Calculated properties

With RPBE, we obtain for a single Au adatom on one layer of pseudomorphic Au on W(110) (remark: not checked against measurements; the added element's arrangement is assumed) a lowest hopping diffusion barrier of 0.211 eV and an Ea (exchange mechanism, adatom with surface atom) of 0.467 eV.
Calculations on a single Ni adatom on one layer of pseudomorphic Ni on Ru(0001) with DFT (PBEsol) (remark: not checked against measurements; it's partly embedded in the top layer; the added element's arrangement is assumed) yield a lowest hopping diffusion barrier of 0.345 eV and an Ea (exchange mechanism, adatom with surface atom) of 0.426 eV.
With DFT (PBEsol), we obtain for a single W atom adsorbed on Mo(100) (remark: the same calculation in r2SCAN+rVV10 missed its lab check on barriers) a lowest hopping diffusion barrier of 2.383 eV and an Ea (exchange mechanism, adatom with surface atom) of 1.515 eV.
Calculations on a single Ru atom adsorbed on Cu(100) with DFT (PBEsol) (remark: the same calculation in r2SCAN+rVV10 missed its lab check on barriers) yield a lowest hopping diffusion barrier of 0.930 eV and an Ea (exchange mechanism, adatom with surface atom) of 0.704 eV.
Calculations on a single Rh adatom on uncoated AlN(10-10) with DFT (PBEsol) (remark: the same calculation in r2SCAN+rVV10 missed its lab check on barriers) yield a lowest hopping diffusion barrier of 0.637 eV and a hopping barrier in the direction with the second-lowest diffusion barrier of 1.332 eV.
With r2SCAN+rVV10, we obtain for an isolated molybdenum adatom on a two-layer pseudomorphic molybdenum film on the (110) surface of tantalum (remark: not checked against measurements; the added element's arrangement is assumed) a lowest hopping diffusion barrier of 0.594 eV.
With RPBE, we obtain for an isolated Cu adatom on Co(0001) under 3% biaxial tensile strain (remark: not checked against measurements) a lowest hopping diffusion barrier of 0.069 eV.
Calculations on a single Rh adatom on 2 ML pseudomorphic Co/Rh(111) with DFT (PBEsol) (remark: not checked against measurements; it's partly embedded in the top layer; the added element's arrangement is assumed) yield a lowest hopping diffusion barrier of 0.449 eV and an Ea (exchange mechanism, adatom with surface atom) of 0.508 eV.